Simulation summary

hybrid DFT (HSE06) gives Ag at the In position in bixbyite In2O3 (charge +1, spin 1/2, on the In site with 6 O at a mean 2.18 Å, about Ci symmetry, nucleus: In with 6 O at 2.12 to 2.26 Å, 3.34 Å from the atom with the most spin, mean of 2 alike) an e²Qq/h of ¹¹⁵In of 145 MHz, a ηQ of 0.76, a site spin magnetisation (Voronoi-cell integration) of -0.001 electrons and a Ns↑ − Ns↓ in the atom's PAW sphere of -0.001 electrons.

DD-PBE0 on HSE06 geometries gives a missing O atom next to Ba at the Hf position in m-HfO2 (charge -3, spin 1/2, on the O site with 3 Hf at a mean 2.08 Å, about C1 symmetry, nucleus: Hf with 7 O at 2.05 to 2.24 Å, 3.49 Å from the atom with the most spin) a site spin magnetisation (Voronoi-cell integration) of 0.006 electrons.

harmonic transition-state theory on RPBE//rev-vdW-DF2 gives the reaction Ni(iPr-dad)* → Ni* + iPr-dad* on Ni/Si-terminated NiSi(010) (axes b < a < c) (iPr-dad: 1,4-diisopropyl-1,4-diazabutadiene) (remark: the surface itself rearranges; may include a sideways shift of the top layer, which this method favours) a base-10 logarithm of the forward reaction rate constant in s⁻¹ at 200 °C of 7.0, a base-10 logarithm of the forward reaction rate constant in s⁻¹ at 300 °C of 8.0 and a base-10 logarithm of the forward reaction rate constant in s⁻¹ at 400 °C of 8.7.

DFT (r2SCAN) gives Al on C's site next to O on C's site in C in Fd-3m (charge 0, Cs symmetry) a mean O–C distance (defect O to 2 C neighbours) of 1.459 angstrom and a total spin magnetic moment of 1 μ_B.

r2SCAN molecular dynamics gives the recoil ejection of NH3 from the surface of initially clean TiN(100) surface with H added to a coverage of 16.8 × 10¹⁴ cm⁻² (entire NH3 fragment knocked perpendicularly away from the surface, initially held by 1 N–Ti bond with its N atom 0.49 Å lower than the highest atom, lateral cell area 0.71 nm², 0 K) (remark: not checked against measurements; may be off, as the trajectory didn't conserve energy well) an estimated outward kinetic energy of the ejected NH3 after a recoil of 1.636 eV of 0.07 eV.

hybrid DFT (HSE06) gives In replacing As near the interface of HfO2 on In-terminated InAs(001) (5.0 Å into the InAs from interface 2, the lower cation-terminated (001) face of InAs against HfO2, at a site bonded to 4 In) (remark: one site in one model; this method missed its lab check) a Hubbard U of the defect level, U_eff, with q = +1 as the middle charge state of 0.24 eV, a Hubbard U of the defect level, U_eff, with q = 0 as the middle charge state of 0.30 eV and a Hubbard U of the defect level, U_eff, with q = -1 as the middle charge state of 0.32 eV.

r2SCAN+rVV10 gives a cluster of 6 Rh atoms on Si(111) with each top Si atom bonded to one CH3 (remark: this method missed its lab check; reactions weren't searched for, so a lower one may exist) a ΔE (surface-bond-breaking vs lowest-energy intact configuration) of 14.17 eV.

LAK ΔSCF on r2SCAN geometries gives a Zn atom (with a share of the trapped electrons; neighbours O at 2.01, 2.04 and 2.14 Å; nearest metal In at 2.67 Å; 4.14 Å from the defect) at an O vacancy holding one H (charge -1; as H on metal; the missing O was bonded to 3 In; nearest metals In at 2.1 Å, In at 2.6 Å, In at 2.6 Å, Ga at 2.6 Å and Ga at 3.1 Å) in amorphous In-Ga-Zn-O (In:Ga:Zn = 2:1:3) (remark: not checked against measurements; a learned potential made the glass; the structure isn't a minimum in HSE06; it may ionize in a larger cell; metals trap two of the electrons, and in HSE06 such forms are almost never as stable as charge +1; without the cell's charged background, about 0.2 eV higher per unit of positive charge) a Zn 2p core-level binding energy shift relative to the Zn average in the defect-free film of -0.44 eV.

HSE06-D3(BJ)//r2SCAN+rVV10 gives the etch step (*NH)SiF(CH3)2 + HF(g) → *NH2 + SiF2(CH3)2(g) (HF breaking the last Si-N back bond) on α-cristobalite SiO2(101) with 4.9 single silanols per nm² (1.63 nm² cell) a calculated E_gap (thin slab, incl. surface states, before reaction) of 6.88 eV, a slab HOMO energy vs. vacuum before the reaction step of -7.90 eV, an E_LUMO − E_vac of the slab before reaction of -1.02 eV, a calculated post-step slab gap (thin slab, incl. surface states, free of gaseous products) of 6.97 eV, an E_HOMO of the reacted slab (E_vac = 0, any gas product removed) of -8.25 eV and an E_LUMO − E_vac of the slab (after the step, any gaseous product desorbed) of -1.28 eV.

HSE06 (relaxed in HSE06) + transition-state theory with r2SCAN prefactors gives interstitial H in a non-crystalline In-Ga-Zn mixed oxide (In:Ga:Zn = 2:1:1 by moles of metal) (sample #8, 171 atoms) (remark: a learned potential made the glass; the activation energy is too high, to judge by measurements) a log₁₀(D / cm² s⁻¹) in charge state +1 at 100 °C of -21.9, a log₁₀(D / cm² s⁻¹) in charge state +1 at 200 °C of -17.8, a log₁₀(D / cm² s⁻¹) in charge state +1 at 300 °C of -15.0 and a log₁₀(D / cm² s⁻¹) in charge state +1 at 400 °C of -13.1.

PBE0-D3(BJ)//ωB97X-D3(BJ) predicts that the gas-phase dissociative electron attachment e⁻ + InCl2(hfac) → InCl(hfac) + Cl⁻ (hfac: hexafluoroacetylacetonato) (remark: not checked against measurements) has a 0 K thermochemical limit for the reaction of 0.27 eV.

rev-vdW-DF2 on r2SCAN+rVV10 geometries gives one Ne atom in a-GeS2 (most stable site in a single supercell, center 3.13 Å from the nearest unperturbed host atom, shortest guest–host distance d(Ne–S) = 3.15 Å) (remark: not checked against measurements; a learned potential made the glass) a binding energy of the dissolved species in the host (free gas as zero, negative if bound) of -0.06 eV.

DFT (PBEsol) predicts that polar orthorhombic (Pca21) HfO2 with Ba on 6.25% of the cation sites and compensating vacancies on 3.12% of the O sites (clamped to the polar phase's (111) plane at -2% biaxial strain, in its own lowest orientation, one quasi-random Hf30Ba2O62 cell) (remark: not checked against measurements) has an energy above the polar Pca2_1 film of 0.0 meV per formula unit.

DFT (PBEsol) gives polar Pca2₁ ZrO2 with cation-site fractions of 6.25% Y and 6.25% V (zero external stress, single Zr28Y2V2O64 SQS cell, concerted ferroelectric switching by O migration across the cation layers via Pbcm) (remark: the same calculation in r2SCAN+rVV10 missed its lab check; real films switch at far lower fields) a theoretical intrinsic coercivity from the steepest slope of the polarization-reversal path, forward of 11.2 MV/cm and a backward intrinsic coercive field (maximum-slope estimate from the switching path) of 9.3 MV/cm.

RPBE on rescaled r2SCAN geometries gives the bound Ar–vacancy pair, with the vacancy on the C site, in WC in No. 187 (remark: not checked against measurements; the small cell strains the interstitial, raising its energy) a log₁₀ cv for 50% Ar trapping at 100 °C (cv in vacancies per host atom) of -97.8, a log₁₀ cv for 50% Ar trapping at 400 °C (cv in vacancies per host atom) of -54.0 and a log₁₀ cv for 50% Ar trapping at 800 °C (cv in vacancies per host atom) of -33.6.

LAK on r2SCAN geometries predicts that a Ga atom (bonded to 5 O; 3.22 Å from the defect) at interstitial H (charge -1; as H on metal; nearest metals Ga at 1.5 Å, Ga at 2.2 Å, Ga at 2.7 Å, Ga at 2.8 Å and Ga at 2.9 Å) in amorphous Ga2O3 (remark: such values missed their lab check; a learned potential made the glass; usually not the lowest form at this charge) has a quadrupole interaction constant C_Q of the ⁷¹Ga nucleus of -13.2 MHz.